DFT results

Ba1 Sb2 Sn1 (space group I4/mcm), (110) slab by r²SCAN+rVV10 -> WF 2.47 eV
C1 Re2 (space group P63/mmc), (10-10) slab by r2SCAN -> WF 5.06 eV
Tc2Al (space group I4/mmm), (103) surface by PBEsol -> WF 4.93 eV
Mn1 Ti3 (space group Fm-3m), (110) slab by r2SCAN -> WF 4.32 eV
CrB-type TaB, (150) slab by r2SCAN -> WF 4.62 eV [experiment: TaB (Cmcm): work function = 2.9 eV]
Cu2 Ga7 Rh1 (space group P4/mnc), (101) slab by r2SCAN -> WF 4.17 eV
Pd3 Pt2 (space group I4/mmm), (107) slab by r2SCAN -> WF 5.25 eV
Cu2 Rh1 Zr1 (space group Pmmn), (201) slab by r²SCAN+rVV10 -> WF 4.42 eV
B1 Ta1 W1 (space group Cmcm), (151) slab by r2SCAN -> WF 4.00 eV
As1 Cu1 Si1 Ti1 (space group P4/nmm), (111) slab by r2SCAN -> WF 4.50 eV
In1 O2 Sc3 (space group Pmmn), (001) slab by r2SCAN -> WF 4.01 eV
Ir2 Mg3 Y4 (space group P2/m), (100) slab by r2SCAN -> WF 2.91 eV